A neutral Ge-on-Si antisite (site 3 of 4) in GeSi2N4 [Pm] (28-atom cell) was studied in PBEsol, where its computed widest band gap in the vicinity of the Fermi level equals 3.576 eV and its computed E_gap (HOMO-LUMO) equals 3.576 eV. Within PBE, a (100) thin film of Ta₃Ga₂ (about 10 Å thick, with B for the outermost Ga) is found to have a DOS near E_F (about ±0.2 eV) of 0.678 states/eV per atom. Within optB88-vdW, Ti2CN [Pmmn] is found to have a DOS near E_F (about ±0.4 eV) of 0.306 states/eV per atom. a caesium hexafluoroarsenate(112̄0) slab [R3̄] (3.7 Å film) was studied in r2SCAN, where its surface energy γ equals 0.11 J/m2. Within PBE, a cubic scandium mononitride(001) slab (6.8 Å film) is found to have a mean nearest-neighbor separation of 2.199 Å, a slab thickness between the outermost nuclei of 4.416 Å and a min. internuclear distance of 2.190 Å. A neutral W_Mo center in TaWMo₂Se₈ [P6̄m2] (36-atom cell) was studied in GFN1-xTB (tight binding), where its DOS near E_F (about ±0.4 eV) equals 0.291 states/eV per atom. CsCl-type AuZn was studied in PBE, where its DOS near E_F (about ±0.4 eV) equals 0.240 states/eV per atom. Within PBEsol, a LaIrP(110) slab [I4₁md] (7.3 Å film) is found to have a surface energy γ of 1.24 J/m2. A neutral V_Sc center in LiNbO3-type ScFeO₃ (40-atom cell) was studied in PBE, where its average outward displacement of the defect's nearest neighbors equals 0.144 Å and its maximum change in position of a host atom equals 0.271 Å. Within PET-MAD-S 1.6 (machine-learned potential), Nb₂WMo [Cmmm] is found to have a volume per atom of 16.9 Å^3/atom. Within MACE-MPA-0 (machine-learned potential), a 2D sheet of Hf₄PtS₈TeSe is found to have a heat of formation of -1.19 eV atom⁻¹. Within optB88-vdW, a sheet of Pt3Se4S2 [R3] (1 layer) is found to have a cleavage energy E_cl of 0.43 J/m2.